DFT results

1. orthorhombic Cu$_{3}$TaTe$_{2}$Se$_{2}$ [No. 35]: GW (G0W0@r2SCAN) calculated smallest direct band-gap energy E$_{g}$,dir 2.33 eV, quasi-particle pole strength at the valence band top 0.74, CBM quasiparticle weight Z 0.76, calculated band gap with SOC 1.81 eV, calculated direct gap E$_{g}$,dir with spin-orbit coupling included 2.27 eV
2. orthorhombic PbP$_{6}$N$_{12}$H$_{4}$ [No. 42]: HSE06 hybrid DFT calculated smallest direct band-gap energy E$_{g}$,dir 5.08 eV, calculated band gap with SOC 4.21 eV, calculated direct gap E$_{g}$,dir with spin-orbit coupling included 4.35 eV